First-principles data

[r2SCAN+rVV10] monoclinic (P21/c) HfO2 with Sr on 6.25% of the cation sites and compensating vacancies on 3.12% of the O sites, clamped to the polar phase's (001) plane at -2% biaxial strain, in its own lowest orientation, one quasi-random Hf30Sr2O62 cell: mean bond length of Sr = 2.392 Å
[r2SCAN+rVV10] Sr-doped tetragonal (P42/nmc) Hf0.5Zr0.5O2 with Sr on 3.12% of cation sites and compensating vacancies on 1.56% of O sites, clamped to the polar phase's (111) plane at -1% biaxial strain, in its own lowest orientation, one quasi-random Zr16Hf15SrO63 cell (remark: the tetragonal cell is distorted, and is tetragonal only on average): mean bond length of Sr = 2.455 Å, effective coordination number of Zr = 6.5, mean bond length of Zr = 2.145 Å
[r2SCAN+rVV10] Ruddlesden-Popper Sr5Ti4O13 supercell (2 f.u.) in which Ca replaces 2 of the Sr atoms, lowest arrangement found, stress-free, space group Cc (remark: not checked against measurements): mean bond length of Sr = 2.704 Å, shortest bond of Sr = 2.386 Å, effective coordination number of Sr = 10.7, largest displacement of Sr from its ideal site = 0.09 Å, mean bond length of Ca = 2.454 Å, shortest bond of Ca = 2.349 Å
[r2SCAN+rVV10] perovskite SrZrO3 with 6 Hf for Zr in 8 formula units, one quasi-random cell, stress-free, space group P21/m (remark: not checked against measurements): mean bond length of Sr = 2.683 Å, shortest bond of Sr = 2.502 Å, effective coordination number of Sr = 8.1, largest displacement of Sr from its ideal site = 0.17 Å, mean bond length of Hf = 2.079 Å, shortest bond of Hf = 2.076 Å